r2SCAN predicts that an O atom (bonded to 2 Ga and 1 Zn; 3.68 Å from the defect) at an O vacancy (charge +2; the missing O was bonded to 2 Ga and 1 Zn; nearest metals Ga at 2.1 Å, Ga at 2.7 Å, Zn at 2.7 Å, Ga at 3.4 Å and Zn at 3.9 Å) in amorphous InGaZnO4 (cooled at 270 K/ps) (remark: not checked against measurements; a learned potential made the glass; without the cell's charged background, about 0.2 eV higher per unit of positive charge; with the core hole its sign may differ) has an initial-state contribution to the O 1s binding energy shift from the average over O atoms in the defect-free film of -0.03 eV and an initial-state oxygen 1s core-electron binding energy minus that of the same atom without the defect of 0.04 eV.